Calculated properties

r2SCAN+rVV10 predicts that AgInSiSe4 (#82) (T = 600 K) has a cubic forces at classical thermal displacements percent of harmonic of 27, a four phonon percent of heat carrying phonons scattering of 33 and a tunnelling percent of conductivity of 18.

r2SCAN + SOC predicts that LaAgSb2 (#129) (remark: The undoped crystal's own electrons and holes change the coefficient by 10 μV/K or more up to 10²¹ per cm³ at 300 K, up to 10²¹ at 600 K and up to 10²¹ at 900 K, and the second set's often at heavier doping and lower temperature too. Those values, of which some even have their sign reversed, hang on the overlap, and on giving electrons and holes the same relaxation time. r2SCAN can close a real gap) has a undoped carriers of each sign (300 K) of 8.8e+20 per cm³, a undoped carriers of each sign (600 K) of 9.2e+20 per cm³ and a undoped carriers of each sign (900 K) of 9.9e+20 per cm³.